Formula	Space group	System	Theory	Remark	Result
Ti2CO2	I-4m2	-	PBE+D3(BJ)	doubtful	average high-frequency dielectric constant 8.489; polarization-averaged long-wavelength refractive index 2.913
LuGaO3	C2/m	-	GGA-PBEsol	-	ΔHf -2.75 eV atom⁻¹
Ir4CoCu4Al7	Cmm2	(100) in-plane biaxial strain of -1.5%	LDA	-	largest Al–ligand distance in the first coordination shell 3.125 Å; strain component in the direction normal to (100) 1.215 %
CsRbCl8	Pc	under biaxial strain of +1.5% in the (100) plane, other dimensions fixed	AM05	-	calculated band gap 2.50 eV